## alpha-cristobalite SiO₂ (101) surface carrying 4.9 × 10¹⁴ single silanols/cm², band of the antisymmetric Hf-Cl stretch of Cl bonded to Hf (one mode per cell) at the reacting site before the step O-HfCl3* + tBuOH → O-HfCl2(OtBu)* + HCl (earlier: HfCl4 binds at O-H and loses Cl as HCl), cell covering 1.6 square nanometres
DFT-PBEsol results
remark: such values missed their lab check in r2SCAN+rVV10; less sure, as it couples to atoms that were held
harmonic frequency: 348 cm⁻¹

## amorphous HfO₂ surface carrying 6.7 × 10¹⁴ OH/cm², band of the O-H stretch of hydrogen-bonded OH bonded to two Hf (one mode per cell) at the reacting site before the step O-HfCl3* + H2O → O-HfCl2(OH)* + HCl (earlier: HfCl4 binds at O-H and loses Cl as HCl), cell covering 1.2 square nanometres
DFT-PBEsol results
remark: such values missed their lab check in r2SCAN+rVV10; one small patch, and a learned potential made the glass
harmonic frequency: 2242 cm⁻¹

## bare Ru(0001), band of the symmetric Ru-F stretch of F bonded to three Ru (one mode per cell) at the reacting site before the step WF5* → WF4* + F* (earlier: WF6 dissociates at its bond to F), 1.0 nm² cell
DFT-PBEsol results
remark: such values missed their lab check in r2SCAN+rVV10
harmonic frequency: 388 cm⁻¹

## β-Si₃N₄(0001) with surface densities of 6.0 nm⁻² for NH₂ and 6.0 nm⁻² for NH, band of the scissor of NH2 bonded to Si (2 modes per cell) at the reacting site after the step N-H* + RuCp2 → N-Ru(C5H5)* + CpH, cell covering 1.5 square nanometres
DFT-PBEsol results
remark: such values missed their lab check in r2SCAN+rVV10; the product may have lower forms
intensity-weighted mean harmonic frequency: 1406 cm⁻¹